{"formula": "GeHfO4", "sg": "P63mc, hexagonal", "case": "H_O (site 1 of 2), 1-in-24 replacement", "xc": "GGA-PBEsol", "remark": "doubtful", "largest atomic spin magnetic moment [μ_B]": 0.100}
{"formula": "AlSe (aluminum selenide)", "sg": "C2/m, monoclinic", "xc": "r²SCAN+D3(BJ)", "a [Å]": 10.13, "b [Å]": 3.751, "c-axis lattice parameter [Å]": 5.731}